- Y3LaSr3Te8 (R-3m): r2SCAN+rVV10 resistivity times mean free path along worst axis 41.0 ×10⁻¹⁶ Ω m²